Simulation summary

A (110) slab of MnCrGeO6 (P42nm) (terminated by 3 O, with Mn2Cr2Ge2O6 beneath) was studied in r2SCAN+U, where its surface formation energy equals 1.01 J/m2.

A (301) slab of BiRuO4 (C2/c) (BiRuO4-terminated, with BiRuO4 beneath) was studied in r2SCAN, where its surface formation energy equals 0.95 J/m2.

Within r2SCAN, a (100) slab of W3O7(PO4) (P212121) (terminated by 4 O (out of 6 O), with 2 O (out of 6 O) and O beneath) is found to have a surface formation energy of 1.43 J/m2.

The (100) surface of Sc3Si (P42/n) (ending in Sc over Si) was studied in r2SCAN, where its surface formation energy equals 1.36 J/m2.

Within r2SCAN+rVV10, a (101) slab of anti-Ruddlesden-Popper Sr4P2O (terminated by half a layer of SrO, with Sr beneath) is found to have a surface formation energy of 0.76 J/m2.

A (10-11) slab of rhombohedral LaNiO3 (terminated by half a layer of LaO, with O beneath) was studied in r2SCAN, where its surface formation energy equals 1.64 J/m2.

Within r2SCAN, the (010) surface of CuNbO3F (P-1) (ending in O over Cu) is found to have a surface formation energy of 0.54 J/m2.

Within r2SCAN, the (100) surface of MgAlSi (Pnma) (ending in Mg over Al) is found to have a surface formation energy of 0.93 J/m2.

Within r2SCAN, a (10-10) slab of NiPdSi (P-62m) (Pd-terminated, with Si beneath) is found to have a surface formation energy of 1.90 J/m2.

Within r2SCAN+rVV10, the (20-1) surface of Cu2ZrTe3 (C2/m) (ending in Te over Te and Zr) is found to have a surface formation energy of 0.33 J/m2.

Within r2SCAN, a (101) slab of BaAg2Sn2 (I4/mmm) (terminated by half a layer of Ba, with Ag beneath) is found to have a surface formation energy of 0.70 J/m2.

A (001) slab of Ce2NiGa10 (I4/mmm) (terminated by half a layer of Ga, with Ga and Ce beneath) was studied in r2SCAN, where its surface formation energy equals 1.13 J/m2.

Within r2SCAN, a (010) slab of LiH2PO3 (Pna21) (H-terminated, with H (out of Li2H2), PO, O, O, H, Li2H (out of Li2H2) and O beneath) is found to have a surface formation energy of 0.34 J/m2.

The (201) surface of Ca2IrO4 (Cmmm) (ending in O over Ca2IrO2) was studied in r2SCAN, where its surface formation energy equals 0.82 J/m2.

Within r2SCAN, a (10-1) slab of Ni2GeSi (P21/m) (Ge-terminated, with Si beneath) is found to have a surface formation energy of 1.66 J/m2.

Within r2SCAN, a (001) slab of KGaCr2O8 (C2/m) (terminated by half a layer of K, with O beneath) is found to have a surface formation energy of 0.30 J/m2.